Simulation summary

Task: estimate the rev-vdW-DF2 result for the CH2CO/Ir(100) adsorption system.
Answer: shortest adsorbate-to-substrate C–Ir bond distance 2.03 angstrom, shortest adsorbate-to-substrate O–Ir bond distance 2.13 angstrom, adsorbate C–H bond length 1.09 angstrom, C-C bond length of the adsorbed species 1.43 angstrom and adsorbate C–O bond length 1.38 angstrom